Computed values

Within PBEsol, the band of the rock of CH3 bonded to Si (mixed with the antisymmetric Si-C stretch of CH3 bonded to Si; motion of the slab's own bonds; the 3rd highest in wavenumber of 3 such; 2 modes per cell) at the reacting site after the step O-H* + SiMe3(NMe2) → O-SiMe3* + HNMe2 on α-quartz SiO2(10-10) with 7.6 vicinal SiOH/nm² (1.3 nm² per periodic cell) (remark: such values missed their lab check in r2SCAN+rVV10; the product may have lower forms; less sure, as it couples to atoms that were held) is found to have an intensity-weighted harmonic frequency ΣI_iω_i/ΣI_i of 661 cm⁻¹.